First-principles data

orthorhombic SnCa2Ba(001) [No. 63], 4.5 Å thin film
functional: DFT-PBEsol
density of states within about 0.2 eV of the Fermi level: 1.202 states/eV per atom

hexagonal Ga3Pd2RhMg3 [No. 189], Sn atom occupying a Mg lattice site, 1-in-9 replacement
functional: DFT (r2SCAN)
substitution energy: 0.53 eV

monoclinic HgCd4O5 [No. 12], S atom occupying an O lattice site (next to 6 Cd), 1-in-15 replacement
functional: r2SCAN+D3(BJ)-ATM
density of states within about 0.4 eV of the Fermi level: 0.269 states/eV per atom

monoclinic Zn5Ir2La5 [No. 12]
functional: PET-OMat-S (machine-learned potential)
bulk modulus: 54 GPa

rhombohedral HgMg3TeSe3 [No. 160]
functional: hybrid DFT (HSE06)
elastic Debye temperature: 204.1 K

cubic PtMgBa2O6 [No. 225], Zn atom occupying a Mg lattice site, 1-in-4 replacement
functional: DFT-PBEsol
density of states within about 0.4 eV of the Fermi level: 0.630 states/eV per atom

tetragonal Na2BrCl [No. 123]
functional: WC
remark: doubtful: it includes the strain energy of another functional's geometry
energy of mixing from NaCl and NaBr in the Fm-3m structure: 11.64 meV/atom

tetragonal AuMgSb [No. 119], with -2% equibiaxial strain applied parallel to (001)
functional: DFT (r2SCAN)
density of states within about 0.4 eV of the Fermi level: 0.136 states/eV per atom

monoclinic TiZr3Hf2N6 [No. 12], Sc atom occupying a Hf lattice site, 1-in-6 replacement
functional: hybrid DFT (HSE06)
density of states within about 0.4 eV of the Fermi level: 0.301 states/eV per atom

tetragonal ZrYGe(100) [No. 139], 8.2 Å thin film
functional: DFT-PBEsol
surface energy: 1.61 J/m2

half-Heusler RhTiSb(110) [No. 216], 6.4 Å thin film
functional: DFT (r2SCAN)
mean distance to the nearest neighbour: 2.561 Å
distance between the film's outermost nuclei: 4.725 Å
shortest distance between two atoms: 2.449 Å

Ga2Cs2As2O, (110)-cut slab, ~8 Å thick, indexed on the ordered crystal's axes
functional: hybrid DFT (HSE06)
calculated band gap: 1.99 eV

rhombohedral NiRhBa2(11-20) [No. 160], 4.2 Å thin film
functional: DFT-PBEsol
density of states within about 0.2 eV of the Fermi level: 1.073 states/eV per atom
spin polarisation near the Fermi level: -42.88 %
largest spin moment on one atom: 0.409 μB

monoclinic MnMgF4(001) [No. 15], 7.3 Å thin film
functional: HISS
electron affinity: 2.34 eV

orthorhombic Cd5Zn3SeTe7 [No. 25]
functional: Stillinger-Weber (force field)
volume: 31.0 Å³/atom

cubic Au [No. 229], substitutional Co atom, 3.12% Co substitution
functional: DFT (r2SCAN)
density of states within about 0.4 eV of the Fermi level: 0.278 states/eV per atom
spin polarisation near the Fermi level: -3.60 %
net spin moment of the cell: 2.023 μB
largest spin moment on one atom: 2.108 μB

tetragonal Al4Cr [No. 87]
functional: hybrid DFT (HSE06)
calculated band gap: 0.00 eV

trigonal In2Sc3Mg(10-10) [No. 164], 4.3 Å thin film
functional: DFT (r2SCAN)
work function: 3.67 eV

hexagonal MoHfSi [No. 189]
functional: PET-OMAD-S (machine-learned potential)
elastic constant C44: 110.3 GPa
Poisson's ratio (Hill average): 0.282
longitudinal speed of sound in a polycrystal: 5.384 km/s
transverse speed of sound in a polycrystal: 2.968 km/s
elastic Debye temperature: 389.7 K

hexagonal Al3Ag2Ni [No. 187], neutral Ni vacancy, relative to the pure elements, supercell of 24 atoms
functional: rSCAN
remark: doubtful: it includes the strain energy of another functional's geometry
formation energy: 1.18 eV

AuPdCa2, (110)-cut slab, t ≈ 10 Å, outermost Ca atoms replaced with Ba
functional: MS-B86bl
work function: 1.72 eV

NbVAl2 [P4/mmm]
functional: DFT-PBEsol
formation energy: -0.25 eV/atom

tetragonal AgTiZr(110) [No. 129], 9.8 Å thin film
functional: DFT (LDA)
work function: 3.88 eV

orthorhombic Bi2In2CuAg(110) [No. 22], 7.2 Å thin film
functional: DFT-PBEsol
remark: doubtful
density of states within about 0.2 eV of the Fermi level: 0.560 states/eV per atom